DFT results

[r2SCAN] zinc-blende Si₀.₅Ge₀.₅, (110) surface, slab thickness 9.9 Å, H-passivated: electron affinity = 3.35 eV
[optB86b-vdW] SnSi2Ge3 (I-4m2), (100) surface, 6.1 Å film, hydrogen-capped: electron affinity = 3.56 eV
[PBE] ordered NaCl₀.₆I₀.₄ (C2/m), (100) surface, 6.1 Å thick film: electron affinity = 2.58 eV
[HSE06@PBE] InI (Cmcm), (010) surface, 18.6 Å thick film: electron affinity = 3.05 eV
[PBE] Al₂NP (R3m), (11-20) surface, 8.7 Å thick film: electron affinity = 4.25 eV
[PBEsol] Hg2ZnSTe2 (Imm2), (010) surface, 8.8 Å film: electron affinity = 4.37 eV
[PBE] hexagonal ZnTe (P6₃mc), (10-10) surface, 15.1 Å thick film: electron affinity = 3.74 eV; vs measured: ZnTe (F-43m): electron affinity = 3.5 eV (300 K)
[PBEsol] rock-salt ZnO, (110) surface, 12.1 Å thick film: electron affinity = 5.18 eV; vs measured: ZnO (P63mc): electron affinity = 4.4 eV
[r2SCAN] WSeTe, neutral selenium-on-tellurium antisite defect (Se_Te) in a sheet, 36-atom supercell (remark: doubtful): electron affinity = 3.46 eV
[r2SCAN+D3(BJ)-ATM] HAlS2, sheet: electron affinity = 3.22 eV
[PBEsol] Cd₂PCl, (11-20)-oriented film, thickness ≈ 9 Å, indices referred to the ordered cell: electron affinity = 4.47 eV
[HSE06] SnSi3 (P3m1), (11-20) surface, 6.0 Å film, hydrogen-capped: electron affinity = 2.77 eV
[HSE06@PBE] HfSe₂ (P2₁/c), (001) surface, 6.6 Å thick film: electron affinity = 4.32 eV
[PBEsol] ordered LiTa₀.₅Nb₀.₅O₃ (Amm2), (010) surface, 13.1 Å thick film: electron affinity = 4.30 eV
[PBEsol] ordered Mg₀.₅Zn₀.₅Cl₂, two-dimensional structure: electron affinity = 3.54 eV
[PBE] YKC₄ (C2/m), (010) surface, 3.9 Å thick film: electron affinity = 2.83 eV
[PBEsol] BiCdO₂Cl, two-dimensional structure: electron affinity = 3.65 eV
[LDA] ordered Sn₀.₂₅Si₀.₂₅Ge₀.₅ (C2/m), (001) surface, slab thickness 14.2 Å, H-passivated: electron affinity = 4.25 eV
[MS2] In3PAsSb (P3m1), (11-20) surface, 4.3 Å film: electron affinity = 3.62 eV
[PBEsol] CdZn2Se3 (P63mc), (10-10) surface, 3.5 Å film: electron affinity = 3.64 eV
[r2SCAN] hexagonal diamond Sn (P63/mmc), (0001) surface, 15.2 Å film, hydrogen-capped: electron affinity = 4.44 eV
[PBEsol] 15R-ZnS (R3m), (11-20) surface, 5.7 Å thick film: electron affinity = 3.46 eV; vs measured: ZnS (cubic, F-43m): electron affinity = 3.9 eV (298 K)
[rev-vdW-DF2] Sb2Se3 (Pnma), sheet, 1 layer: electron affinity = 4.71 eV; vs measured: Sb2Se3 (Pnma): electron affinity = 4.15 eV
[LDA] ordered Mg₀.₆Zn₀.₄O (C2/m), (100) surface, 8.6 Å thick film: electron affinity = 4.35 eV